| compound | space group | functional | result |
|---|---|---|---|
| Sc3CuAl3Sn2 | P-62m | r²SCAN | magnitude of the Cu quadrupole coupling constant 9.50 MHz; highest Cu NQR frequency 4.75 MHz; Vzz(Al) 1.15 ×10²¹ V/m²; ηQ(Al) 0.78; magnitude of the Al quadrupole coupling constant 4.08 MHz; highest Al NQR frequency 1.12 MHz |
| Ca3Ni4Sn4 | I-43m | r²SCAN | magnitude of the Ni quadrupole coupling constant 3.78 MHz; highest Ni NQR frequency 1.89 MHz; Vzz(Sn) -19.5 ×10²¹ V/m²; ηQ(Sn) 0.00 |
| PtAlIrO6 | P-31c | r²SCAN | magnitude of the O quadrupole coupling constant 7.03 MHz; highest O NQR frequency 1.93 MHz |
| CaCo2Ga2B | P4/mmm | r²SCAN | magnitude of the Co quadrupole coupling constant 39.5 MHz; highest Co NQR frequency 8.31 MHz; Vzz(Ga) -1.90 ×10²¹ V/m²; ηQ(Ga) 0.00; magnitude of the Ga quadrupole coupling constant 7.87 MHz; highest Ga NQR frequency 3.94 MHz |
| SnSeS | P63mc | r2SCAN+rVV10 | magnitude of the S quadrupole coupling constant 9.90 MHz; highest S NQR frequency 4.95 MHz |
| Ni2TiGa | P63/mmc | r²SCAN | magnitude of the Ti quadrupole coupling constant 50.6 MHz; highest Ti NQR frequency 10.8 MHz; Vzz(Ga) -6.76 ×10²¹ V/m²; ηQ(Ga) 0.00; magnitude of the Ga quadrupole coupling constant 27.9 MHz; highest Ga NQR frequency 14.0 MHz |
| CaBiAuSe3 | P21/m | r2SCAN+rVV10 | magnitude of the Bi quadrupole coupling constant 124 MHz; highest Bi NQR frequency 19.9 MHz |
| calcium ruthenium trioxide | R-3 | r²SCAN | magnitude of the Ru quadrupole coupling constant 194 MHz; highest Ru NQR frequency 58.2 MHz; Vzz(O) -5.20 ×10²¹ V/m²; ηQ(O) 0.82; magnitude of the O quadrupole coupling constant 3.22 MHz; highest O NQR frequency 0.877 MHz |